Simulation summary

- cubic ScZrRuFe (F4̄3m): PET-OMat-S (machine-learned potential) bulk modulus 141 GPa
- cubic MgInGa₄S₈ (F4̄3m): HSE06 bulk modulus 77 GPa
- cubic CaMgZnAl (F4̄3m): PBEsol bulk modulus 46 GPa
- rhombohedral Rb₄HgSb₂ (R3̄m): PBEsol bulk modulus 12 GPa
- SrLaPd2As2 (P-3m1): PBEsol bulk modulus 84 GPa
- monoclinic GaAl₃AsP₂Sb (Cm): PBEsol bulk modulus 72 GPa
- rhombohedral Ge₂Sn₃ (R3m): PET-MAD-S 1.6 (machine-learned potential) bulk modulus 47 GPa
- monoclinic Au₂SiBi₂ (P2₁/m): r2SCAN bulk modulus 55 GPa
- monoclinic Sr₂Pd₂Mn₂SiGe₃ (C2): PET-OMat-S (machine-learned potential) bulk modulus 87 GPa
- TaRuCu2 (I4/mmm): PBEsol bulk modulus 227 GPa
- hexagonal RuRh₃ (P6̄m2): PBEsol bulk modulus 306 GPa
- cubic Ra₂CdSeO₆ (Fm3̄m): PET-MAD-S 1.6 (machine-learned potential) bulk modulus 110 GPa
- tetragonal AgCuAlGaTe₄ (I4̄): GAM bulk modulus 35 GPa
- cubic Y₂PtCu (Fm3̄m): PBEsol bulk modulus 101 GPa
- tetragonal Ti₃MoGe₂ (P4/mmm): PET-MAD-S 1.6 (machine-learned potential) bulk modulus 137 GPa
- cubic Zn₂Sc₆O (Fm3̄m): PBEsol bulk modulus 82 GPa
- tetragonal Mn₂FeGa (P4/mmm): HSE06 (remark: doubtful: it relaxed to a cell whose proportions differ from the given one's by over 8%) bulk modulus 87 GPa
- tetragonal Hf₂WAu (P4/mmm): LDA bulk modulus 185 GPa
- monoclinic Ta₂VCo₂Ru (C2/m): PBEsol bulk modulus 265 GPa
- trigonal In₆P₄AsSb (P3m1): PBEsol bulk modulus 59 GPa
- orthorhombic Sr₄TeSe₃ (Pmmm): MACE-MPA-0 (machine-learned potential) bulk modulus 38 GPa
- cubic Li₂PdH₆ (Fm3̄m): PET-OMAD-S (machine-learned potential) bulk modulus 27 GPa
- rhombohedral YAuSe₂ (R3̄m): MACE-MPA-0 (machine-learned potential) bulk modulus 49 GPa
- ScBiV2O8 (I-4m2): PBEsol bulk modulus 136 GPa
- Mg2CdZnO4 (R-3m): PBEsol bulk modulus 160 GPa
- CaNi3ZnAl (P2/m): PBEsol bulk modulus 114 GPa
- rhombohedral CdBe₄S₂Se₃ (R3m): PBEsol bulk modulus 76 GPa
- hexagonal InYO₂ (P6₃/mmc): PBEsol bulk modulus 111 GPa
- monoclinic BeCuInSe₃ (Cm): PBEsol bulk modulus 67 GPa
- rhombohedral Sr₂PdCu (R3m): r2SCAN bulk modulus 26 GPa
- H2InF5 (P1): rVV10 bulk modulus 29 GPa
- tetragonal TiSi₂C₃ (I4̄m2): MACE-MPA-0+D3(BJ) (machine-learned potential) bulk modulus 183 GPa